Li2SrCaH6 (Fm-3m)
functional: r2SCAN+rVV10
volume per atom: 10.1 Å3/atom

Sr2Cd3I10 (C2/m)
functional: HSE06+D3
E_form: -1.15 eV atom⁻¹